At the transition-state theory on ωB97M-V//r2SCAN+rVV10 level, the reaction BuSH → SBu* + H* (by S-H scission, opening one of the surface's Si-N bonds; BuSH = butanethiol) on amorphous Si3N4 with 4.3 F and 4.3 NH per nm² (1.16 nm² cell, gas at 10 Pa) (remark: r2SCAN+rVV10 missed its lab check on sticking probabilities; its edge-sharing tetrahedra may be unusually reactive; one patch of a glass that a learned potential made; the product can fall back, so it assumes a further step that takes 1 s; the slab has a lower form) shows a base-10 logarithm of the per-site net rate in s⁻¹ at 150 °C, assuming no competing reactions of -7.9, a base-10 logarithm of the per-site net rate in s⁻¹ at 250 °C, assuming no competing reactions of -9.0, a base-10 logarithm of the per-site net rate in s⁻¹ at 350 °C, assuming no competing reactions of -9.7 and a base-10 logarithm of the per-site net rate in s⁻¹ at 450 °C, assuming no competing reactions of -10.1. According to ωB97X-D3(BJ), gaseous RuCl⁺ (quintet, cation of: ruthenium monochloride) has a q_Hirshfeld(Ru) of 0.98 e, a q_Hirshfeld(Cl) of 0.02 e, a Hirshfeld N_α − N_β for the Ru atom of 3.48 and a Hirshfeld N_α − N_β for the Cl atom of 0.52. At the rev-vdW-DF2 level, CH2CHCH2* → CH2CH* + CH2* on Ni-terminated δ-Ni2Si(100) (b < a < c) (remark: this method missed its lab check) shows an activation barrier relative to the adsorbed reactant of 1.21 eV. According to DFT (LDA), wurtzite AlN co-doped with Zn (16.7% of cation sites) and Si (16.7% of cation sites) ((0001)-oriented film at 0% biaxial strain, single Al32Zn8Si8N48 special quasirandom structure) (remark: not checked against measurements) has a κ_⊥ (static, perpendicular to c, fixed strain) of 8.83 and a κ_33 (static, fixed strain) of 10.05. According to r2SCAN+rVV10, the reaction O-H* + HfCp(NMe2)3 → O-Hf(C5H5)(NMe2)2* + HNMe2 (HfCp(NMe2)3 = (cyclopentadienyl)tris(dimethylamido)hafnium) at a full inhibitor layer of 3-hexyne (bound by hexyne + H* → C6H11*; 2.5 per nm²) on amorphous HfO2 surface bearing 6.7 OH groups per nm² (1.19 nm² periodic slab model) (remark: not checked against measurements; a surface atom is drawn up, over an unknown barrier; an unconfirmed saddle; one patch of a glass that a learned potential made) has an E_TS − E(separated reactants) of 1.37 eV, an E_a from the adsorbed state of 2.14 eV and an inhibitor-induced shift in transition-state energy (inhibited minus uninhibited surface, each at its best site) of 3.10 eV. At the hybrid DFT (HSE06) level, HfO2:Ce (Pca2₁, Ce on 6.25% of cation sites) (zero stress, single Hf30Ce2O64 SQS, single domain, axis 1 ∥ long axis, axis 3 ∥ P (fluorite reference)) (remark: not checked against measurements) shows a stress-form piezoelectric constant (e33) of -1.36 C m⁻², a stress-form piezoelectric constant (e31) of -1.86 C m⁻², a stress-form piezoelectric constant (e32) of -1.44 C m⁻², a stress-form piezoelectric constant (e15) of -0.29 C m⁻² and a stress-form piezoelectric constant (e24) of 0.54 C m⁻². At the DD-r2SCAN level, a boron substitutional paired with the nickel interstitial in diamond cubic Si (total spin moment of 1 μB in the 0 charge state and 0 μB in the -1 charge state) (remark: such values missed their lab check) shows a vertical emission energy for radiative capture of an electron by the defect in charge state 0 of 0.70 eV, a vertical electron photoionization energy of the defect in charge state -1 of 0.91 eV, a vertical transition energy for radiative hole capture, initial charge state -1 of 0.23 eV and a vertical hole photoionization energy of the defect in charge state 0 of 0.45 eV. According to PBEsol ΔSCF on r2SCAN geometries, substitutional indium on the gallium site in wurtzite GaN in P63mc (charge 0, atom: Ga with 4 N at 1.94 to 1.97 Å, 5.2 Å from the defect) (remark: such values missed their lab check, which had only other elements) has a ΔBE(Ga 2p) vs. defect-free bulk of 0.04 eV. According to r2SCAN-D4/SMD//B3LYP-D4, acetic acid-induced Hf–O scission in Hf(OH)3-OHf(OH)3 (a cluster mimicking HfO2) in aqueous medium (explicit solvation by 3 further H2O, 1 mol dm⁻³ etchant, mechanism in which the metal first coordinates the new ligand) (remark: this method missed its lab check; includes the metal's uptake of water; the metal may hold too few waters; forms with a further bridge, which can be much lower, were left out) has a Gibbs free energy of association of the separated reactants into the reactant complex at 25 °C of -85.2 kJ/mol, a relative Gibbs energy of TS1 (Hf-O formation, 25 °C, separated reactants taken as zero) of -69.0 kJ/mol, a relative free energy ΔG of IM1 at 25 °C (bond still intact, new ligand other than water at the metal centre, separated reactants taken as zero) of -130.7 kJ/mol, a G_rel of intermediate 2 after coordination of a new non-water ligand to the metal and before bond cleavage (25 °C, reference: separated reactants) of -94.9 kJ/mol, a free energy at 25 °C of the third activated complex (cleavage of the Hf-O bond) with the separated reactants taken as zero of -83.7 kJ/mol and a product-complex free energy at 25 °C, referenced to the free reactants of -88.8 kJ/mol. At the DFT (r2SCAN) level, an oxygen vacancy paired with an oxygen vacancy in quartz (SiO2) in P3221 (in the q = 0 charge state) (remark: the vacancy's electrons may be shared out unevenly) shows a Bader partial charge q on one oxygen atom lying 5.2 Å from the defect center of -1.62 e. According to r2SCAN+rVV10, Hf0.5Zr0.5O2:Ho (Pca2₁, 6.25% cation-site substitution, 1.56% of O sites vacant for charge balance) (stress-free, Hf15Zr15Ho2O63 SQS supercell, one configuration) has an O effective coordination number of 3.4 and an average length of bonds to O of 2.140 angstrom. According to DFT (LDA), perovskite LaGaO3 (stress-free, space group Pnma, pseudocubic axes a ≤ b ≤ c) (remark: this method missed its lab check) has a lattice constant a of 3.846 angstrom, a lattice parameter b of 3.855 angstrom, a cell length c of 3.855 angstrom and a volume per formula unit of 57.16 Å3.